SrIr2Si2 [I4/mmm]
functional: DFT (PBE)
magnetic moment: 0.0 μ_B/atom

Hf2ZrN3I3 [Pmmn]
functional: HSE06 hybrid DFT
calculated band gap: 2.4 eV

YbBi$_2$ [Cmcm, No. 63]
functional: r²SCAN+rVV10
mean atomic volume: 29 Å³ per atom

LiCaBO3 [P63/m]
functional: r2SCAN meta-GGA
maximum phonon frequency ω$_{max}$ at the Gamma point (no NAC): 1228 cm^-1
strongest IR peak wavenumber: 1215 cm^-1
fraction of the total IR intensity in the strongest line: 59 %
maximum IR mode intensity: 2453 km/mol per formula unit
total integrated infrared absorption intensity per unit volume: 60.70 km/mol per Å³

Ag$_2$IF·H$_2$O [P2$_1$, No. 4]
functional: r²SCAN+D4
electric field gradient V$_{zz}$ at the I site: -25.19 10²¹ V/m²
asymmetry parameter of the electric field gradient at the iodine site: 0.62
highest ¹²⁷I NQR frequency: 118.2 MHz

LaBiHI$_2$ [P-3m1, No. 164]
functional: r2SCAN meta-GGA
density: 5.94 g/cm3
atomisation energy per atom: 3.40 eV/atom

MoTc$_2$Ge [P4$_2$/mmc, No. 131]
functional: r2SCAN meta-GGA
formation energy: 0.0 eV/atom

ordered HfSe$_{0.5}$S$_{1.5}$ [R-3m, No. 166]
functional: r²SCAN+rVV10
mean atomic volume: 24 Å³ per atom

(AsI$_3$)(PI$_3$) [R3, No. 146]
functional: r²SCAN+rVV10, at 0 K, by one route
spontaneous polarization: 49.3 μC cm⁻²

CsCdSb(SO$_4$)$_3$ [P6$_3$, No. 173]
functional: DFT (PBEsol)
density: 3.64 g/cm3

TlBH$_4$ [Cmcm, No. 63]
functional: r2SCAN meta-GGA
mean atomic volume: 12 Å³ per atom

LiMg$_8$Ag$_7$Sb$_8$ [I-4m2, No. 119]
functional: LAK
mean atomic volume: 24 Å³ per atom

PSCl [Cm]
functional: r²SCAN+D4
magnetic moment: 0.0 μ_B/atom

CsMoO$_3$(IO$_3$) [Pna2$_1$, No. 33]
functional: HSE06 hybrid DFT
calculated band gap: 3.8 eV
measured: band gap = 3.1 eV (approximate)

TiSnOF4 [P4]
functional: r2SCAN meta-GGA
mean atomic volume: 15 Å³ per atom

ZrVO3(PO4) [R-3]
functional: r2SCAN meta-GGA
ion-clamped dielectric constant: 3.15
lowest optic-mode frequency ω$_{opt}$,min: 28 cm^-1
highest Γ-point phonon frequency including LO–TO splitting: 1174 cm^-1
refractive index for light polarised along the slowest principal axis: 1.77
largest principal value of Z*(Zr): 7.59 e

PTeCl$_9$ [Ima2, No. 46]
functional: r²SCAN+D4
calculated E$_P$ at the smallest direct gap: 0.00 eV

CsBa$_2$HfS$_4$Cl [I4/mcm, No. 140]
functional: HSE06 hybrid DFT
calculated E$_g$ (direct): 3.37 eV

LuPdZn [Pnma, No. 62]
functional: r²SCAN+rVV10, from the optical spectrum
intraband plasma energy ħω_p: 4.43 eV

LiAlS$_2$ [P3m1, No. 156]
functional: r2SCAN meta-GGA
formation energy: -1.4 eV/atom

RhSn [P-62m, No. 189]
functional: r2SCAN meta-GGA
electrical resistivity at 300 K: 6 μΩ cm

Cs2TlAlH6 [Fm-3m]
functional: a calculation of effective masses (r²SCAN on HSE06's structure, without spin-orbit coupling)
magnitude of the exchange splitting of the valence band edge: 0.00 eV
r2SCAN mean effective mass m* of the heavier carrier type: 0.55 m0

LaFe$_4$P$_{12}$ [Im-3, No. 204]
functional: r2SCAN meta-GGA
fully quasi-harmonic mean linear thermal expansivity at T = 300 K computed with r2SCAN: 7.6 10⁻⁶/K
magnitude of negative relative to positive mode contributions to the thermal expansion coefficient at 300 K (r2SCAN): 0.0 %

AuAlGeSe4 [C2]
functional: r2SCAN meta-GGA
mean atomic volume: 28 Å³ per atom